{"formula": "SiO2(101) (α-cristobalite, 4.9 single silanols/nm²)", "case": "reaction O-SiH2(NHtBu)* + MeOH → O-SiH2(OMe)* + tBuNH2 (co-reactant's ligand exchange; following O-H* + SiH2(NHtBu)2 → O-SiH2(NHtBu)* + tBuNH2; the grafted Si is bonded to one O of the surface), calculated in a cell of 1.63 square nanometers", "xc": "RPBE//r2SCAN+rVV10", "remark": "r2SCAN+rVV10 missed its lab check on barriers; a higher saddle may lie on the way; the saddle covers only part of the step", "E(TS) − E(adsorbed reactants) [eV]": 0.87, "E(TS) − E(separated reactants) [eV]": 0.56, "overall Ea (max. rise from any state to a later state, incl. desorption) [eV]": 0.87}
{"formula": "Ge(100)-(2×1), with one H on each dimer atom", "case": "etch step Br2(g) → Br (on a further H) + Br (on the site's own Ge and its neighbour Ge), with the surface's Ge-Ge (the named bond) and Ge-H parted, which frees HBr (the first reaction of Br2 near the Ge-Ge dimer bond of (*Ge)2(*GeH)GeBr), 1.28 nm² cell", "xc": "r2SCAN+rVV10", "remark": "this method missed its lab check on barriers; another bond may react more easily", "E(TS) − E(adsorbed reactants) [eV]": 0.35, "ΔE‡ measured from the separated reactants [eV]": -0.08, "reverse barrier height [eV]": 1.07}